r2SCAN+rVV10 gives K4Y3PuSe8 (space group R-3m) a mean Bader basin volume V_Bader of K of 21.2 Å^3, a mean Bader basin volume V_Bader of Y of 15.4 Å^3, a mean Bader basin volume V_Bader of Pu of 21.5 Å^3 and a mean Bader basin volume V_Bader of Se of 38.8 Å^3.
DFT (r2SCAN) predicts that Ag₂MnSnS₄ (space group I4̄2m) has a mean Bader basin volume V_Bader of Ag of 22.3 Å^3, a mean Bader basin volume V_Bader of Mn of 14.4 Å^3, a mean Bader basin volume V_Bader of Sn of 18.7 Å^3 and a mean Bader basin volume V_Bader of S of 27.7 Å^3.
r2SCAN+rVV10 gives C₉H₉N₃O₂S₂ (space group P1̄) a mean Bader basin volume V_Bader of C of 10.1 Å^3, a mean Bader basin volume V_Bader of H of 6.1 Å^3, a mean Bader basin volume V_Bader of O of 17.4 Å^3, a mean Bader basin volume V_Bader of N of 14.4 Å^3 and a mean Bader basin volume V_Bader of S of 14.0 Å^3.
DFT (r2SCAN) gives LaAuGe (space group P6̄m2) a mean Bader basin volume V_Bader of La of 22.5 Å^3, a mean Bader basin volume V_Bader of Au of 27.0 Å^3 and a mean Bader basin volume V_Bader of Ge of 22.9 Å^3.
r2SCAN+rVV10 gives LiInThTe₃ (space group Cmcm) a mean Bader basin volume V_Bader of Li of 3.8 Å^3, a mean Bader basin volume V_Bader of In of 31.0 Å^3, a mean Bader basin volume V_Bader of Th of 24.1 Å^3 and a mean Bader basin volume V_Bader of Te of 45.8 Å^3.
r2SCAN+U gives NaNpI₆ (space group R3̄) a mean Bader basin volume V_Bader of Na of 10.7 Å^3, a mean Bader basin volume V_Bader of Np of 21.1 Å^3 and a mean Bader basin volume V_Bader of I of 52.1 Å^3.
DFT (r2SCAN) gives CaScPt2 (space group P4/mmm) a mean Bader basin volume V_Bader of Ca of 12.9 Å^3, a mean Bader basin volume V_Bader of Sc of 9.9 Å^3 and a mean Bader basin volume V_Bader of Pt of 27.2 Å^3.
r2SCAN+rVV10 predicts that MnC₁₀O₂N₈H₈ (space group P1̄) has a mean Bader basin volume V_Bader of Mn of 9.6 Å^3, a mean Bader basin volume V_Bader of C of 8.7 Å^3, a mean Bader basin volume V_Bader of O of 15.2 Å^3, a mean Bader basin volume V_Bader of N of 16.1 Å^3 and a mean Bader basin volume V_Bader of H of 6.1 Å^3.